Compound; Symmetry; System; Method; Displacement of Ga from the lattice site [Å]
4H-SiC; P63mc; Ga on Si's site, 4H polytype, hexagonal (h) Si site, charge -1; r2SCAN meta-GGA; 0.00